Simulation summary

Formula; Case; Method; Closest nonbonded contact between adsorbate Al and surface Cl [Å]; Maximum adsorption-induced Al–Cl bond length change [Å]
AlCl3 on Si(111) terminated by one Cl atom per surface Si atom; coverage 0.87 per nm², intact; r2SCAN+rVV10; 3.68; 0.004